Computed values

* polar o-phase (Pca21) ZrO2 (010) film with 6 layers of metal ions and vacuum on both sides, polar axis c, 2×1 cell, bare: r2SCAN+rVV10 (remark: not checked against measurements) ratio of mid-film to bulk polar displacement along the bulk polar direction 82 %, size of the in-plane polar shift between the cation and anion sublattices in the middle of the film 0.243 Å, size of the out-of-plane polar shift between the cation and anion sublattices in the middle of the film 0.000 Å
* polar o-phase (Pca21) HfO2 (100) film with 6 layers of metal ions and vacuum on both sides, polar axis c, with 1 × (3 O replaced by 2 N) on each face per 25 Å² cell: r2SCAN+rVV10 (remark: not checked against measurements) ratio of mid-film to bulk polar displacement along the bulk polar direction 96 %, size of the in-plane polar shift between the cation and anion sublattices in the middle of the film 0.276 Å, size of the out-of-plane polar shift between the cation and anion sublattices in the middle of the film 0.000 Å